Calculated properties

Calculations on monoclinic Cu3NiPt2 in C2/m with EAM (force field) (remark: without LO-TO splitting) yield a maximum zone-center phonon frequency (no LO-TO splitting) of 275 cm-1.
Calculations on CaNi2GeSi in P4/nmm with PBEsol (remark: without LO-TO splitting) yield a maximum zone-center phonon frequency (no LO-TO splitting) of 346 cm-1.
With PBEsol, we obtain for hexagonal tantalum diboride (+3.6% uniaxial strain along [11-20]) (remark: without LO-TO splitting) a maximum zone-center phonon frequency (no LO-TO splitting) of 800 cm-1.
Calculations on monoclinic In2Au3Pd2 in C2/m with MACE-MPA-0 (machine-learned potential) (remark: without LO-TO splitting) yield a maximum zone-center phonon frequency (no LO-TO splitting) of 145 cm-1.
Calculations on tetragonal Mo2Zr5 in I4/mmm with PET-OMat-S (machine-learned potential) (remark: without LO-TO splitting) yield a maximum zone-center phonon frequency (no LO-TO splitting) of 252 cm-1.
Calculations on trigonal barium nickel niobate in P-3m1 with CHGNet 0.3.0 (machine-learned potential) (remark: without LO-TO splitting) yield a maximum zone-center phonon frequency (no LO-TO splitting) of 732 cm-1.
Calculations on trigonal In3Cu4Pd in P3m1 with PET-OMat-S (machine-learned potential) (remark: without LO-TO splitting) yield a maximum zone-center phonon frequency (no LO-TO splitting) of 219 cm-1.
With PET-OMat-S (machine-learned potential), we obtain for cubic Lu2NiS4 in Fd-3m (remark: not the ground state; without LO-TO splitting) a maximum zone-center phonon frequency (no LO-TO splitting) of 312 cm-1.
Calculations on monoclinic ordered AlTa0.5Nb0.5O4 in Cm with SevenNet-0+D3(BJ) (machine-learned potential) (remark: without LO-TO splitting) yield a maximum zone-center phonon frequency (no LO-TO splitting) of 923 cm-1.
With PET-MAD-S 1.6+D3(BJ) (machine-learned potential), we obtain for orthorhombic BiIn4Ag2SbSe4 in C222 (remark: without LO-TO splitting) a maximum zone-center phonon frequency (no LO-TO splitting) of 198 cm-1.
Calculations on rhombohedral Mo2Cr4Nb in R-3m with MACE-MPA-0 (machine-learned potential) (remark: without LO-TO splitting) yield a maximum zone-center phonon frequency (no LO-TO splitting) of 270 cm-1.
With PBEsol, we obtain for rhombohedral SnAgAu2 in R3m (remark: without LO-TO splitting) a maximum zone-center phonon frequency (no LO-TO splitting) of 160 cm-1.
Calculations on tetragonal Ga3Ag4MgSr2 in P-4m2 with PET-OMAD-S (machine-learned potential) (remark: without LO-TO splitting) yield a maximum zone-center phonon frequency (no LO-TO splitting) of 224 cm-1.
Calculations on hexagonal CoPt2RuGe2 in P-6m2 with r2SCAN (remark: without LO-TO splitting) yield a maximum zone-center phonon frequency (no LO-TO splitting) of 281 cm-1.
Calculations on Sc2Ti2BiSb in I4mm with PBEsol (remark: without LO-TO splitting) yield a maximum zone-center phonon frequency (no LO-TO splitting) of 264 cm-1.
With MACE-MPA-0 (machine-learned potential), we obtain for In2CuTiS4 in Amm2 (remark: without LO-TO splitting) a maximum zone-center phonon frequency (no LO-TO splitting) of 389 cm-1.
With r²SCAN+D3(BJ), we obtain for monoclinic C2As2F12N2Te4 in P21/c (at 2 GPa) (remark: without LO-TO splitting) a maximum zone-center phonon frequency (no LO-TO splitting) of 2388 cm-1.
With PBEsol, we obtain for a two-dimensional structure of B2NP (on the lattice of B2NAs) (remark: without LO-TO splitting) a maximum zone-center phonon frequency (no LO-TO splitting) of 1152 cm-1.
Calculations on Co3CuAl3 in R3m with PET-OMat-S (machine-learned potential) (remark: without LO-TO splitting) yield a maximum zone-center phonon frequency (no LO-TO splitting) of 363 cm-1.
Calculations on ZnCdGe2P3As in P1 with MACE-MPA-0 (machine-learned potential) (remark: without LO-TO splitting) yield a maximum zone-center phonon frequency (no LO-TO splitting) of 337 cm-1.
With PBEsol, we obtain for Ni3CuInBi in P-6m2 (remark: without LO-TO splitting) a maximum zone-center phonon frequency (no LO-TO splitting) of 218 cm-1.
With N12, we obtain for AuRhSe2 in P63/mmc (remark: without LO-TO splitting) a maximum zone-center phonon frequency (no LO-TO splitting) of 289 cm-1.
Calculations on rhombohedral SrGeF in R-3m with LDA (remark: without LO-TO splitting) yield a maximum zone-center phonon frequency (no LO-TO splitting) of 297 cm-1.
With PBEsol, we obtain for rhombohedral ordered Ga0.25Al0.75As in R3m (-2% biaxial strain in the (0001) plane) (remark: without LO-TO splitting) a maximum zone-center phonon frequency (no LO-TO splitting) of 385 cm-1.